Simulation summary

## monoclinic As2BaPd2 in P2/m, #10, neutral Pd-site vacancy, pure-element reservoirs, 30-atom supercell
rSCAN results
remark: doubtful: it includes the strain energy of another functional's geometry
E_form: 0.7 eV

## rhombohedral GeSb2Se4 in R3m, #160, neutral Se-site vacancy (site 2 of 4), pure-element reservoirs, 28-atom supercell
TPSS results
remark: doubtful: it includes the strain energy of another functional's geometry
E_form: 1.5 eV

## monoclinic C5Ta2Zr3 in C2/m, #12, neutral Zr-site vacancy (site 2 of 2), pure-element reservoirs, 30-atom supercell
r²SCAN+SOC results
remark: doubtful: it includes the strain energy of another functional's geometry
E_form: 6.4 eV

## Janus PtSSe, neutral Pt-site vacancy, pure-element reservoirs, 27-atom supercell
optB88-vdW results
remark: doubtful: it includes the strain energy of another functional's geometry
E_form: 2.2 eV

## monoclinic Ge3N8Si3 in Cc, #9, neutral N-site vacancy (site 4 of 8), pure-element reservoirs, 28-atom supercell
MACE-MPA-0 (machine-learned potential) results
E_form: 3.6 eV

## SnBiSbTe4 in R3m, neutral Te vacancy (next to 3 Sb), 28-atom cell, from the pure elements
PET-OMAD-S (machine-learned potential) results
remark: doubtful: it includes the strain energy of another functional's geometry
E_form: 1.5 eV

## monoclinic Nb3P4Ta in Pm, #6, neutral Nb-site vacancy (site 2 of 3), pure-element reservoirs, 32-atom supercell
PET-OMat-S (machine-learned potential) results
E_form: 2.5 eV

## Mg4Se3Te in P3m1, neutral Se vacancy (site 2 of 3), 32-atom cell, from the pure elements
PBE results
remark: doubtful: it includes the strain energy of another functional's geometry
E_form: 3.9 eV

## γ-GaSe in R3m, neutral Ga vacancy (site 2 of 2), under -1.5% of biaxial strain in the (0001) plane, 28-atom cell, Se-rich
LDA results
remark: doubtful: it includes the strain energy of another functional's geometry
E_form: 1.3 eV

## trigonal GaIn3Se2Te2 in P3m1, #156, neutral Ga interstitial, pure-element reservoirs, 32-atom supercell
revPBE+D3 results
remark: doubtful: it includes the strain energy of another functional's geometry
E_form: 1.3 eV

## cubic Fe3Mo3N in Fd-3m, #227, neutral Fe-site vacancy (12-fold site), pure-element reservoirs, 28-atom supercell
SevenNet-l3i5 (machine-learned potential) results
remark: not the ground state
E_form: 1.8 eV

## cubic Ba2O6TiZr in Fm-3m, #225, neutral O-site vacancy, pure-element reservoirs, 40-atom supercell
MACE-MPA-0 (machine-learned potential) results
E_form: 5.2 eV